Calculated properties

- m-hafnium oxide, C_O, 4e site, 3 Hf + 1 O neighbors, mean distance 2.19 Å: DD-RSH-CAM (remark: this charge state isn't settled) nearest-neighbour distance dNN of C (neighbour: Hf), charge 0 2.15 Å, off-center displacement of C (charge state 0) 0.21 Å, nearest-neighbour distance dNN of C (neighbour: Hf), charge -1 2.09 Å, off-center displacement of C (charge state -1) 0.21 Å, nearest-neighbour distance dNN of C (neighbour: Hf), charge -2 2.01 Å, off-center displacement of C (charge state -2) 0.23 Å